Calculated properties

a-InGaZnO4 cooled at a rate of 270 × 10¹² K/s, O atom (bonded to 1 In, 1 Ga and 1 Zn; to 2 In, 1 Ga and 1 Zn without the defect; 3.58 Å from the defect) at an O vacancy holding two H (charge +2; as one H on metal and a hydroxyl; the missing O was bonded to 2 Ga and 1 Zn; nearest metals Ga at 1.8 Å, Zn at 1.9 Å, Ga at 2.4 Å, In at 2.8 Å and Zn at 3.6 Å); r2SCAN meta-GGA (remark: such values missed their lab check; a learned potential made the glass; includes a lasting rearrangement of the glass); ¹⁷O quadrupole coupling constant (C_Q): 4.33 MHz; electric-field-gradient (EFG) asymmetry η: 0.73